Calculated properties

At the DFT-r2SCAN level, SrC2O2N2 in R3c shows a nearest neighbours (C–O) of 1.29 Å, a nearest neighbours (C–N) of 1.34 Å and a nearest neighbours (Sr–O) of 2.53 Å. According to HSE06 + spin-orbit coupling, holes in NaSb in P21/c has a Seebeck coefficient at 300 K (doping 1e+18 per cm³) of 546 μV/K, a Seebeck coefficient at 300 K (doping 1e+19 per cm³) of 349 μV/K, a Seebeck coefficient at 300 K (doping 1e+20 per cm³) of 170 μV/K and a Seebeck coefficient at 300 K (doping 1e+21 per cm³) of 64 μV/K.